First-principles data

rev-vdW-DF2//r2SCAN+rVV10 run on XeF2 adsorbed on bare bixbyite Y2O3(111), coverage 0.52 per nm², intact (remark: not checked against measurements; at best metastable, as a reacted form is lower in r2SCAN+rVV10) finished: adsorption energy, defined as E(adsorbate/surface) − E(surface) − E(free adsorbate) = -0.40 eV
DD-PBE0 on HSE06 geometries run on wurtzite AlN (P63mc), C on N's site next to Li on Al's site, charge 0, spin 1/2, about Cs symmetry, nucleus: N with 4 Al at 1.88 to 1.92 Å, 3.3 Å from the atom with the most spin, mean of 2 alike (remark: this charge is never the stable one; the sign means little, as η is near 1) finished: ¹⁴N nuclear quadrupole coupling constant = -0.51 MHz
PBEsol + Landauer transport run on interstitial C at the Σ5 (310)[001] symmetric tilt grain boundary in θ-CuAl2, 1.1 solute atoms per nm² (remark: the same calculation in r2SCAN missed its lab check on pure metals' clean boundaries; may include another fault beside the boundary; may not be converged) finished: additional specific resistance due to the solute = 0.224 fΩ m², area-specific resistance = 0.672 fΩ m², mean probability of electron backscattering at the interface = 39.1 %, Landauer conductance per unit area = 0.5827 ×10¹⁵ S/m²
r2SCAN+rVV10 on rev-vdW-DF2 geometries run on bare Rh(111) substrate, ordered monolayer of the phosphonic acid C4H11O3P (R-PO(OH)2 → RPO3H* + ½ H2, R = butyl), 1-molecule cell, 3.22 molecules/nm² (remark: not checked against measurements) finished: monolayer formation energy per molecule from the uncoated substrate and the vapor (negative values favorable) = -2.05 eV, WF of the uncoated surface = 5.25 eV
r²SCAN run on amorphous In-Ga-Zn-O (In:Ga:Zn = 10:1:1), O atom (bonded to 4 In; 2.60 Å from the defect) at interstitial H (charge +1; as a hydroxyl; nearest metals Zn at 2.5 Å, In at 2.7 Å, In at 2.8 Å, In at 2.8 Å and In at 3.4 Å) (remark: such values missed their lab check; a learned potential made the glass) finished: C_Q (e²qQ/h) of ¹⁷O = 2.83 MHz, quadrupolar asymmetry parameter η_Q = 0.51
r2SCAN ΔSCF on r2SCAN+rVV10 geometries run on a-Si2N2O with 1.7 NH2/nm², 3.4 OH/nm² and 3.4 NH/nm², O atom (in O2; bonded to O; accepting an H bond from N) of reacted O3 (split into O2 (on Si) and H2NO (with NH2 from the slab, with no bond to the surface)), adsorbate coverage of 0.85 per nm² (remark: not checked against measurements; one small patch, and a learned potential made the glass; the surface is metastable, as it has a lower form; other products may be lower) finished: initial-state part of the O 1s shift (relative to O bonded to 2 O in gaseous O3) = -7.09 eV
PBEsol on HSE06 geometries run on α-quartz SiO2 (P3221), As on Si's site next to Sn on Si's site, charge 0, spin 1/2, about C1 symmetry, nucleus: O with 1 As at 1.74 Å and 1 Sn at 1.93 Å, 1.74 Å from the atom with the most spin (remark: this charge is never the stable one) finished: ¹⁷O isotropic hyperfine coupling constant = -16.7 MHz, ¹⁷O anisotropic hfi parameter (A∥ − a)/2 = -6.17 MHz, ¹⁷O C_Q = -7.55 MHz, N↑ − N↓ in the atom's Voronoi cell = 0.036 electrons
PBEsol on rescaled r2SCAN geometries run on tetragonal Pt2Si (I4/mmm), freestanding 2.96 nm thick membrane with (101) surface orientation, made, 27 atomic layers thick, terminated on each side by Pt 0.82 Å above the next Si plane before relaxation, current in the [1-1-1] direction at 300 K (remark: not checked against measurements) finished: G_ball/W (ΔE_F = -0.2 eV) = 17.8 G₀/nm, G_ball/W (ΔE_F = -0.1 eV) = 17.6 G₀/nm, G_ball/W (ΔE_F = +0.1 eV) = 18.4 G₀/nm, G_ball/W (ΔE_F = +0.2 eV) = 18.5 G₀/nm